Ni3Sb [I4/mmm]
functional: LDA
density of states within about 0.2 eV of the Fermi level: 0.579 states/eV per atom

Ca2AgIn5 [I4/mmm], neutral In self-interstitial, 32-atom cell
functional: rev-vdW-DF2
density of states within about 0.4 eV of the Fermi level: 0.436 states/eV per atom

ScOF [P4_12_12]
functional: HSE
theoretical widest gap near the Fermi level: 6.180 eV
theoretical gap between filled and empty levels: 6.180 eV

Y2PtTe [R3m], (11-20) slab, 12.4 Å film
functional: HSE
theoretical band gap: 0.0 eV

Ti3IrCo2 [P4/mmm]
functional: r²SCAN
density of states within about 0.4 eV of the Fermi level: 0.704 states/eV per atom
spin polarisation near the Fermi level: 52.42 %
largest spin moment on one atom: 1.513 μB

VW3C4 [Fmm2]
functional: r²SCAN
density of states within about 0.4 eV of the Fermi level: 0.441 states/eV per atom

Pt8Cu [I4/mmm]
functional: HSE
density of states within about 0.4 eV of the Fermi level: 0.754 states/eV per atom
shear modulus (Hill average): 83.67 GPa
Young's modulus (Hill average): 226.9 GPa
elastic constant C11: 388.1 GPa
elastic constant C12: 172.6 GPa
elastic constant C13: 224.6 GPa

Mo3AsP2 [R32]
functional: SevenNet-l3i5 (machine-learned potential)
shear modulus (Hill average): 68.69 GPa
Young's modulus (Hill average): 183.7 GPa
highest zone-centre vibration of the computed cell: 341.1 cm⁻¹
energy of mixing from MoP and MoAs in the P-6m2 structure: 23.17 meV/atom
Poisson's ratio (Hill average): 0.337
longitudinal speed of sound in a polycrystal: 6.021 km/s

Sc2C [R-3m], (10-11) slab, 14.1 Å film
functional: r²SCAN
work function: 2.9 eV

Na3TaS4 [I-42m], substitutional Cd impurity at the Na site (site 1 of 2), 1 in 15
functional: r²SCAN
net spin moment of the cell: 1 μB
largest spin moment on one atom: 0.143 μB

NbAu2 [I4/mmm], substitutional W impurity at the Nb site, 1 in 9
functional: r²SCAN
lattice constant a: 2.923 Å
lattice constant c: 12.21 Å
mean distance from the doped site to its 12 nearest neighbours: 2.863 Å
change in volume per atom: -0.491 %

CoNi2Sn4 [C2/m], (001) slab, 15.0 Å film
functional: mBEEF
work function: 4.3 eV

Mg2HgZn2Se5 [I-4m2], substitutional As impurity at the Se site (next to 4 Mg), 1 in 25
functional: r²SCAN
theoretical widest gap near the Fermi level: 1.328 eV
theoretical gap between filled and empty levels: 0.000 eV

Sr6RhSb2, (10-10) film, about 8 Å thick (on the ordered crystal's own axes), with Ca for the outermost Sr
functional: HISS+SOC
work function: 2.8 eV

GaAl4P2As3 [Imm2]
functional: HSE
volume: 22 Å³/atom

BaAuIn2Ge [I4mm]
functional: optB88-vdW
density of states within about 0.2 eV of the Fermi level: 0.331 states/eV per atom

CdHg4Se3Te2 [Imm2], (100) slab, 6.7 Å film
functional: r²SCAN
electron affinity: 4.5 eV

ScBiSb2Te6 [Cm], neutral Sb vacancy (site 2 of 2), 30-atom cell, from the pure elements
functional: rev-vdW-DF2
remark: doubtful: it includes the strain energy of another functional's geometry
defect formation energy: 1.8 eV

CdZn4SeTe4 [R3m]
functional: GGA-PBEsol
remark: without LO-TO splitting
top optical phonon: 219 cm-1

BaCuSi2O6 [I4/mmm], neutral Cu-on-Si antisite defect, 40-atom cell
functional: HSE
remark: doubtful
theoretical widest gap near the Fermi level: 1.495 eV

Pt2AuCu9 [P4/mmm]
functional: r²SCAN
lattice constant a: 3.706 Å
lattice constant c: 11.06 Å

Y6PdBi2 [P-62m], (10-10) slab, 14.5 Å film
functional: SOGGA
density of states within about 0.2 eV of the Fermi level: 1.344 states/eV per atom

ZnS [P3m1], substitutional Si impurity at the S site (site 6 of 8), 1 in 24
functional: MACE-MPA-0 (machine-learned potential)
substitution energy: 4.0 eV

Hf2Zr2C3 [P-1]
functional: r²SCAN
density of states within about 0.4 eV of the Fermi level: 0.316 states/eV per atom